DFT results

Q: What does SCAN+rVV10 give for SnCd₂O₄ [#55]?
A: The theoretical widest gap near the Fermi level is 0.980 eV and the theoretical gap between filled and empty levels is 0.980 eV.

Task: estimate the hybrid DFT (HSE06) result for the point defect Sn_Sb (next to 1 Al, 2 Ga and 1 In) in AlGa₄InSb₆ [#3] (substitution level 1/24) (remark: doubtful: the k-mesh, or the interpolation on it, may be too coarse).
Answer: theoretical widest gap near the Fermi level 0.710 eV

Q: What does DD-r2SCANH give for Sn₂HfS₆ [#164]?
A: The theoretical widest gap near the Fermi level is 2.210 eV and the theoretical gap between filled and empty levels is 2.210 eV.

Task: estimate the DFT (LDA) result for SiO₂ [#182].
Answer: theoretical widest gap near the Fermi level 5.396 eV and theoretical gap between filled and empty levels 5.396 eV
Experiment gives SiO2 (quartz, P3121) a band gap of 9.0 eV (approximate).